hcp Co in P63/mmc, substitutional Zn impurity (Zn_Co), 4.17% Zn
functional: PBEsol
density of states within about 0.4 eV of the Fermi level: 0.985 states/eV per atom
spin polarisation near the Fermi level: -47.23 %
net spin moment of the cell: 35.61 μB
largest spin moment on one atom: 1.635 μB